Calculated properties

Compound & System & Theory & Remark & Result \\
\hline
gaseous P(NH2)2 & name: diamidophosphorus & binary-encounter-Bethe (BEB) theory on G0W0 levels//ωB97X-D3(BJ) & not checked against measurements & electron energy at the ionization cross section maximum 68 eV \\
wet-etch cleavage of the Si-O bond of Si(CH$_{2}$OH)(OH)$_{2}$-OSiH$_{3}$ by OH⁻ in water (cluster stand-in for a low-k film or silane monolayer) & 3 additional explicit water molecules, 1 M etchant, associative mechanism & ωB97M-V/SMD//B3LYP-D4 & this method missed its lab check & ΔG$_{RC}$ relative to isolated reactants (T = 25 °C) -17.7 kJ mol⁻¹; Gibbs free energy of the first transition state (Si-O bond formation and H transfer) relative to the separated reactants at 25 °C 29.9 kJ mol⁻¹; free energy ΔG of the reaction intermediate referenced to infinitely separated reactants (adduct, 25 °C) -2.0 kJ mol⁻¹; ΔG‡(TS2) with respect to the separated reactants for Si–O bond scission at 25 °C 21.0 kJ mol⁻¹; ΔG of the product complex vs. separated reactants (25 °C) -10.5 kJ mol⁻¹ \\